Q: What does LDA give for Ba1 F6 Sn1 (Fm-3m, cubic) ((111) biaxial strain, ε = +0.8%) (remark: doubtful)?
A: The hole effective mass m$_h$* harmonically averaged over directions is 9.231 m_0.

Q: What does MN12-L give for Cu$_4$HF$_3$ (Pm$\bar{3}$m) (remark: doubtful)?
A: The hole effective mass m$_h$* harmonically averaged over directions is 0.747 m_0.

Q: What does mTASK give for HfGeSi$_2$O$_8$ (Pm)?
A: The hole effective mass m$_h$* harmonically averaged over directions is 1.580 m_0.

Q: What does PBEsol give for γ-TaNO (+0.75% shear strain between [100] and [010])?
A: The hole effective mass m$_h$* harmonically averaged over directions is 1.058 m_0, the energy difference ΔE with respect to the unstrained lattice is 0.138 meV atom⁻¹ and the shear stress σ$_s$ is 0.435 GPa.

Q: What does r2SCAN give for Li$_2$CN$_2$ (I4/mmm)?
A: The hole effective mass m$_h$* harmonically averaged over directions is 1.154 m_0.

Task: estimate the PBEsol result for Ca$_2$HfS$_4$ (calcium hafnium sulfide) (Pbam).
Answer: hole effective mass m$_h$* harmonically averaged over directions 0.622 m_0, G$_{VRH}$ 32.93 GPa, isotropic Young's modulus in the Voigt–Reuss–Hill (VRH) scheme 84.20 GPa, VRH Poisson's ratio 0.278 and longitudinal sound speed in the polycrystalline material 5.054 km/s

Q: What does SOGGA11 give for PbH$_3$BrClF (Pnma) (at 2 GPa)?
A: The hole effective mass m$_h$* harmonically averaged over directions is 1.964 m_0.

Task: estimate the r2SCAN result for RaSnCl6 (R-3).
Answer: hole effective mass m$_h$* harmonically averaged over directions 2.023 m_0, G$_{VRH}$ 12.13 GPa, isotropic Young's modulus in the Voigt–Reuss–Hill (VRH) scheme 31.08 GPa, second-order elastic constant C$_{11}$ 31.67 GPa and second-order elastic constant C$_{12}$ 13.70 GPa

Q: What does HSE06 give for LiFeBr$_2$I$_2$ (C2) (+0.75% biaxial strain in the (001) plane)?
A: The hole effective mass m$_h$* harmonically averaged over directions is 2.632 m_0, the maximum local spin moment is 3.962 μB, the energy difference ΔE with respect to the unstrained lattice is 0.116 meV atom⁻¹ and the half-trace of the in-plane stress tensor (compression negative) is 0.070 GPa.

Q: What does HSE06 give for SrGaSiH (P3m1) (-1.2% biaxial strain in the (10-10) plane) (remark: doubtful)?
A: The hole effective mass m$_h$* harmonically averaged over directions is 0.852 m_0.

Task: estimate the LDA result for AgLuS$_2$ (silver lutetium sulfide) (R$\bar{3}$m) (remark: doubtful).
Answer: hole effective mass m$_h$* harmonically averaged over directions 0.334 m_0

Task: estimate the SOGGA result for BaSnScNbO6 (R3m) (remark: doubtful).
Answer: hole effective mass m$_h$* harmonically averaged over directions 1.110 m_0

Task: estimate the LAK result for B-Ta2O5 (C2/c).
Answer: hole effective mass m$_h$* harmonically averaged over directions 3.781 m_0

Q: What does r²SCAN+D3(BJ)-ATM give for C$_2$H$_6$IP (Pbca) (remark: doubtful)?
A: The hole effective mass m$_h$* harmonically averaged over directions is 7.473 m_0.

Q: What does r2SCAN give for MgY$_2$O$_4$ (magnesium yttrium oxide) (Cmce) (remark: doubtful)?
A: The hole effective mass m$_h$* harmonically averaged over directions is 1.758 m_0.

Q: What does PBEsol give for SrTa$_4$O$_{11}$ (strontium tantalum oxide) (P6$_3$22)?
A: The hole effective mass m$_h$* harmonically averaged over directions is 1.248 m_0.